## SrTa2O6 (P4/mmm)
MN12-L results
onset energy of strong light absorption (abs. coeff. 10/μm): 4.217 eV
reflectivity R(λ = 589 nm): 13.77 %
refractive index at 589 nm: 2.180
extinction coefficient k at 589 nm: 0.000
refractive index at 193 nm: 2.340
extinction coefficient k at 193 nm: 1.288

## Rb₃ReO₄ (Imm2, no. 44), uniaxially strained by +1.2% along [001]
r2SCAN meta-GGA results
onset energy of strong light absorption (abs. coeff. 10/μm): 3.284 eV
reflectivity R(λ = 589 nm): 12.88 %
refractive index at 589 nm: 2.119
extinction coefficient k at 589 nm: 0.028
refractive index at 193 nm: 1.287
extinction coefficient k at 193 nm: 0.669